First-principles data

| formula | space group | case | functional | result |
|---|---|---|---|---|
| Ca2CdAs2 | Cmc21 | (010) surface, 16.2 Å film | SevenNet-l3i5 (machine-learned potential) | E_surf 0.69 J/m² |
| monoclinic Ca3PdNi | P21/m | (010) slab, film thickness 4.2 Å | PET-OMat-S (machine-learned potential) | E_surf 0.60 J/m² |
| tetragonal SrAc2S2H4 | I4/mmm | (100) slab, film thickness 4.2 Å | r2SCAN | E_vac − E_VBM 4.37 eV |
| orthorhombic WNi2 | Immm | (110) slab, film thickness 8.5 Å | WC | DOS near EF (about ±0.2 eV) 0.649 states/eV per atom |